{"formula": "monoclinic molybdenum tungsten oxide Mo3WO12", "sg": "Cm, #8", "case": "+3% (001) biaxial strain, out-of-plane dimension fixed", "xc": "rev-vdW-DF2", "elastic strain energy [meV atom⁻¹]": 17.22, "mean in-plane normal stress in the tension-positive convention [GPa]": 6.851}
{"formula": "tetragonal intermetallic ZrTaRu2", "sg": "P4/mmm, #123", "case": "uniaxial [100] strain of -1.2%", "xc": "r²SCAN", "D(E) averaged from about 0.2 eV below to about 0.2 eV above EF [states/eV per atom]": 0.752, "⟨vF⟩ [10⁵ m/s]": 3.792, "elastic strain energy [meV atom⁻¹]": 2.353, "axial stress under uniaxial loading (tensile positive) [GPa]": -3.805}
{"formula": "hexagonal lutetium gold silicide LuAuSi", "sg": "P-6m2, #187", "xc": "r²SCAN", "D(E) averaged from about 0.2 eV below to about 0.2 eV above EF [states/eV per atom]": 0.215}
{"formula": "tetragonal BrCl5Tl2V", "sg": "I4mm, #107", "xc": "r²SCAN", "magnetic moment [μB/atom]": 0.11}
{"formula": "monoclinic silver ruthenium fluoride Ag3RuF7", "sg": "Cm, #8", "xc": "PBEsol", "volume per atom [Å³/atom]": 14.3}
{"formula": "Cd3Zn2S2Te3", "sg": "Imm2", "xc": "PET-MAD-S 1.6 (machine-learned potential)", "G_VRH [GPa]": 18.68, "Hill-averaged Young's modulus [GPa]": 49.73, "Hill-averaged Poisson ratio": 0.331, "longitudinal wave velocity of the polycrystalline aggregate [km s⁻¹]": 3.708, "vt (polycrystal) [km s⁻¹]": 1.863, "Debye temperature derived from elastic moduli [K]": 204.3}
{"formula": "monoclinic cobalt titanium vanadium oxide CoTiVO4", "sg": "Cm, #8", "xc": "MACE-MPA-0 (machine-learned potential)", "softest optical mode frequency at q = 0 (negative if unstable) [cm⁻¹]": 39.95}
{"formula": "orthorhombic C4H10NO5Re", "sg": "Pca21, #29", "case": "at 0.5 gigapascals", "xc": "vdW-DF-cx", "remark": "doubtful", "conduction-band effective mass [m_0]": 9.18}
{"formula": "tetragonal cadmium zinc sulfide CdZn3S4", "sg": "P-4m2, #115", "xc": "r2SCAN-L", "volume per atom [Å³/atom]": 21.0}
{"formula": "Sr2As2O2Se3", "sg": "C2/m", "xc": "HSE06", "formation energy per atom [eV/atom]": -1.49}
{"formula": "monoclinic scandium selenide Sc6Se5", "sg": "C2/m, #12", "xc": "HSE06", "formation energy per atom [eV/atom]": -1.57}
{"formula": "tetragonal yttrium scandium phosphide Y4ScP5", "sg": "I4/m, #87", "xc": "vdW-DF2", "calculated band gap [eV]": 0.00}
{"formula": "Sr2CdSeO6", "sg": "Fm-3m", "xc": "r2SCANh", "calculated Eg^dir [eV]": 1.993}
{"formula": "tetragonal cobalt platinum germanide CoPt4Ge3", "sg": "I4/mmm, #139", "xc": "HSE06", "calculated band gap [eV]": 0.00}
{"formula": "TiO2", "sg": "P63/mmc", "xc": "optB88-vdW", "remark": "doubtful", "harmonic average of the effective mass of holes over crystal directions [m_0]": 1.420, "expt.": "TiO2 (anatase, I41/amd): hole mass = 0.8 m_e (298 K)"}
{"formula": "orthorhombic Cl3Cs2I3Ti", "sg": "Fmm2, #42", "xc": "r²SCAN", "calculated band gap [eV]": 1.01}
{"formula": "tetragonal intermetallic Co2IrNi3Ga2", "sg": "P-4m2, #115", "case": "+1.5% (001) biaxial strain", "xc": "PBEsol", "D(E) averaged from about 0.2 eV below to about 0.2 eV above EF [states/eV per atom]": 0.906, "spin polarization near EF [%]": -49.63, "highest spin magnetic moment among all atomic sites [μB]": 1.499, "elastic strain energy [meV atom⁻¹]": 3.251, "mean in-plane normal stress in the tension-positive convention [GPa]": 2.699}
{"formula": "AuCuZn2", "sg": "Pmmn", "case": "-0.8% biaxial strain in the (001) plane", "xc": "HSE06", "calculated band gap [eV]": 0.00}
{"formula": "orthorhombic intermetallic Au3Sn", "sg": "Pmmn, #59", "xc": "rSCAN", "D(E) averaged from about 0.2 eV below to about 0.2 eV above EF [states/eV per atom]": 0.235}
{"formula": "LaGe", "sg": "Cmcm", "xc": "r²SCAN", "vt (polycrystal) [km s⁻¹]": 2.487, "Debye temperature derived from elastic moduli [K]": 273.6}
{"formula": "orthorhombic cadmium tin zinc oxide CdSn3Zn2O6", "sg": "Cmm2, #35", "xc": "rev-vdW-DF2", "volume per atom [Å³/atom]": 17.6}
{"formula": "orthorhombic Mg2Pb3S3Se2", "sg": "Imm2, #44", "xc": "HSE06", "volume per atom [Å³/atom]": 24.3}
{"formula": "As5P", "case": "two-dimensional (2D) nanosheet", "xc": "PBEsol", "remark": "doubtful: the gap is so narrow that the bands may be inverted", "harmonic average of the effective mass of holes over crystal directions [m_0]": 0.132}
{"formula": "PtAg5", "sg": "C2/m", "xc": "r²SCAN", "crystallographic density Dx [g/cm3]": 12.06, "b lattice parameter [Å]": 2.870, "cell angle beta (conventional cell) [degrees]": 115.3}